{"compound": "orthorhombic-I ZrO2", "space_group": "Pbca", "system": "Zr vacancy", "method": "r2SCAN with HSE06 band edges", "remark": "further charges may be stable", "transition level above valence band (-1/-4) [eV]": 1.89, "transition level below conduction band (-1/-4) [eV]": 3.49}
{"compound": "distorted perovskite HfS3Sr", "system": "lithium on the strontium site (Li_Sr)", "method": "r2SCAN with HSE06 band edges", "remark": "further charges may be stable", "transition level above valence band (+3/-1) [eV]": 0.61, "transition level below conduction band (+3/-1) [eV]": 1.71}
{"compound": "GeS3Si", "space_group": "P21/c", "system": "gallium on the germanium site (Ga_Ge)", "method": "HSE06 hybrid DFT", "transition level above valence band (+1/0) [eV]": 1.30, "transition level below conduction band (+1/0) [eV]": 1.60, "transition level above valence band (0/-1) [eV]": 1.41, "transition level below conduction band (0/-1) [eV]": 1.49}
{"compound": "AgAuF4", "space_group": "I4/mcm", "system": "gold-site vacancy (V_Au)", "method": "r2SCAN with HSE06 band edges", "remark": "further charges may be stable", "transition level above valence band (+1/0) [eV]": 0.26, "transition level below conduction band (+1/0) [eV]": 2.41, "transition level above valence band (0/-1) [eV]": 1.42, "transition level below conduction band (0/-1) [eV]": 1.25, "transition level above valence band (-1/-2) [eV]": 2.05, "transition level below conduction band (-1/-2) [eV]": 0.61}